We ran r2SCAN on TbPtSn (space group No. 62) and found that its density is 11.95 g cm⁻³, its formation energy ΔEcp relative to the most competing phases is 20 meV per atom and its density of states at the Fermi level is 0.45 per eV per atom.
When a 10-µm-thick zinc-blende GaN drift layer with a doping concentration of 7×10¹⁵ cm⁻³ is calculated with Band-to-band tunnelling model with HSE06 gap and PBE momentum matrix elements (remark: an upper limit), the log10 of the tunneling current at the breakdown voltage is -20 A/cm².